Calculated properties

At the r2SCAN+rVV10 level, TiGe (F4̄3m) shows a ΔHf of 0.37 eV/atom.

According to PET-OMat-S (machine-learned potential), ReP₂ (P6₃/mmc) has an atomic volume of 15.9 Å³/atom.

According to PBEsol, InAu₄P (F4̄3m) (at the lattice parameters of Au₄InAs) has a mean distance to the closest neighbouring atom of 2.901 Å and a mean distance between the phosphorus site and the 16 closest atoms of 3.253 Å.

According to PBE, NbWMgKO₆ (F4̄3m) has a ΔHf of -2.17 eV/atom.

According to B3LYP, SnGeTi₄O₁₂ (C2) has a computed minimum direct band gap of 5.479 eV.

According to r2SCAN, Au₃RbS₂ (C2/m) has an atomic volume of 28.1 Å³/atom.

At the r2SCAN level, WCa₂TeO₈ (I4̄) ((100) plane strained biaxially by -2%) shows an atomic volume of 12.8 Å³/atom.

According to PET-MAD-S 1.6 (machine-learned potential), HgCdAsBr (R3m) has an atomic volume of 31.5 Å³/atom.